initially bare TiN(100), then modified (added Cl: 2.8 per nm²), recoil ejection of TiCl from the surface, kick along the outward normal to the group TiCl as a whole, which has 5 Ti-N bonds to the surface and whose Ti lies 2.31 Å below the highest atom, 0.71 nm² cell at 0 K, one trajectory after a recoil of 8.573 eV / r²SCAN molecular dynamics / PE gain (t = 13.32 fs): 0.90 eV / PE gain (t = 24.46 fs): 2.30 eV / PE gain (t = 39.51 fs): 4.31 eV / PE gain (t = 59.11 fs): 5.60 eV / PE gain (t = 84.37 fs): 6.69 eV / PE gain (t = 118.05 fs): 7.31 eV
pristine (-111) facet of m-ZrO2, F atom (bonded to C, and to Zr of the surface) of intact adsorbed CHF3, surface coverage 0.75 nm⁻² / r²SCAN ΔSCF on r²SCAN+rVV10 geometries (remark: not checked against measurements) / chemical shift ΔE_b of the fluorine 1s binding energy relative to fluorine bonded to carbon in CHF3 vapour: -0.81 eV / F 1s BE shift, initial-state part (reference: F bonded to C in gas-phase CHF3): 0.99 eV / final-state effect on the F 1s core-electron binding energy shift from F bonded to C in gaseous CHF3: -1.80 eV
otherwise H-covered Si(111), reaction Si3H8(g) → SiH(SiH3)2* + H* (dissociative adsorption) at two neighbouring top atoms (bare Si and bare Si), 1.15 nm² cell / RPBE//r²SCAN+rVV10 (remark: not checked against measurements) / E_ads of the unreacted molecule (negative = bound): 0.15 eV / reaction energy relative to the separated reactants: -1.89 eV
ferroelectric orthorhombic HfO2, C_O center, O site surrounded by 4 Hf atoms averaging 2.18 Å away, m_tot(q = +4) = 0 μB, m_tot(q = +3) = 1 μB, q = +4 not in its ground-state configuration / HSE06 + one-dimensional multiphonon theory (remark: it has rearranged away from the named sites; the repulsion is overstated; depends on where the coupling is taken; such values missed their lab check badly, and real capture can be far faster) / direct nonradiative multiphonon hole capture cross section at T = 300 K, initial charge state +3: 8.9e-21 cm² / direct nonradiative multiphonon hole capture cross section at T = 150 K, initial charge state +3: 7.8e-23 cm² / direct nonradiative multiphonon hole capture cross section at T = 450 K, initial charge state +3: 1.2e-19 cm² / C_p (300 K, direct multiphonon capture, defect charge q = +3 before capture): 5.6e-14 cm³/s / E_a of the hole-capture cross-section σ_p(T) around 300 K (initial charge state q = +3): 0.17 eV
hydroxylated α-cristobalite SiO2(101) (single silanols, 4.9 OH/nm²), band of the O-H stretch of hydrogen-bonded OH bonded to Si (2 modes per cell) at the reacting site before the step Hf-O-H* + GaMe3 → Hf-O-GaMe2* + CH4 (earlier: HfCl4 binds at O-H and loses Cl as HCl, then H2O replaces the grafted group's Cl with OH, releasing HCl (three times)), supercell cross-section 1.6 nm² / r²SCAN+rVV10 (remark: such values missed their lab check in r2SCAN+rVV10; rough for a hydrogen-bonded group) / anharmonicity-corrected wavenumber (Morse model): 3072 cm⁻¹
amorphous mixed oxide of indium, gallium and zinc in the atomic proportions 1:4:1, In atom (bonded to 6 O; 3.39 Å from the defect) at interstitial H (charge +1; as a hydroxyl; nearest metals Ga at 2.3 Å, Zn at 2.3 Å, Ga at 2.4 Å, Ga at 2.5 Å and In at 2.8 Å) / r2SCAN (remark: not checked against measurements; a learned potential made the glass; without the cell's charged background, about 0.2 eV higher per unit of positive charge; with the core hole its sign may differ) / initial-state In 1s core-level binding energy shift relative to the In average in the defect-free film: 0.18 eV / initial-state indium 1s core-electron binding energy minus that of the same atom without the defect: 0.22 eV
Ti3SiC2 (space group #194), manganese interstitial migration / RPBE on r²SCAN geometries (remark: not checked against measurements) / E_m in the (001) plane: 0.71 eV / upper bound on the 3D migration barrier: 5.57 eV / highest saddle-point energy along the Mn diffusion path relative to bulk Mn: 1.97 eV
gaseous Mg(OAc)2, name: bis(acetato)magnesium / binary-encounter-Bethe (BEB) theory on Hartree-Fock orbitals with an ωB97M-V threshold (remark: not checked against measurements) / electron-impact ionization rate constant (Maxwellian EEDF, T_e = 2 eV): 1.4e-16 m³/s / electron-impact ionization rate constant (Maxwellian EEDF, T_e = 3 eV): 1.6e-15 m³/s
Ni2Al3 film grown by thermal ALD from successive Ni(CO)4, Al(CH3)3 and H2 exposures, in that order, on Al-terminated Ni2Al3(10-11), doses: 10 Pa for 2 s then 100 Pa for 10 s then 100 Pa for 10 s, with 5 s purges / a mean-field microkinetic model on RPBE//rev-vdW-DF2 (worse than guessing on published processes) (remark: this model missed its lab check; growth from the precursor alone may be false; the model has no sink for the precursor's carbon, so any that stays limits growth; saturation is unsure, as dense layers rebuild the surface; the cycles deposit an excess of the co-reactant's metal, with solid C favoured; the co-reactant alone keeps depositing its own metal) / net per-cycle Al growth at 400 °C: 27 atoms/nm² / net per-cycle Ni growth at 400 °C: 0.00 atoms/nm²
O-doped InSb (F-43m, 4.5×10²⁰ cm⁻³, 3.12% of Sb sites substituted), periodic impurity array (q = 0), undoped r2SCAN+rVV10 latt. params., w/o SOC / LAK on r²SCAN geometries (remark: not checked against measurements; its carriers are neither clearly free nor bound) / dopant-induced VB edge shift (host-core reference): -0.068 eV / Bloch character retained by the valence band edge: 88 % / O character at the top of the valence band: 0.9 %
gas-phase reaction Al(N(CH3)2)3 + Si2H6 → AlH(N(CH3)2)2 + CH3N(CH3)SiH2SiH3 / ωB97M-V//ωB97X-D3(BJ) / Eckart tunneling coefficient of the highest-lying transition state at 100 °C: 1 / Eckart tunneling coefficient of the highest-lying transition state at 200 °C: 1 / Eckart tunneling coefficient of the highest-lying transition state at 300 °C: 1 / Eckart tunneling coefficient of the highest-lying transition state at 400 °C: 1
adsorbate-free Rh (111) facet, C atom (in C3NiO3; bonded to O and Ni) of the adsorbed product of the step Ni(CO)4 → Ni(CO)3* + CO*, surface coverage 1.01 nm⁻² / r²SCAN ΔSCF on r²SCAN+rVV10 geometries (remark: not checked against measurements; the product may have lower forms) / C 1s CLS with the bare substrate's work function added, vs. gaseous Ni(CO)4 (C site bonded to O and Ni): -2.98 eV / initial-state part of the C 1s shift (relative to C bonded to O and Ni in gaseous Ni(CO)4, after adding the adsorbate-free surface's work function): -0.27 eV / final-state (screening) part of the C 1s shift (relative to C bonded to O and Ni in gaseous Ni(CO)4, after adding the adsorbate-free surface's work function): -2.71 eV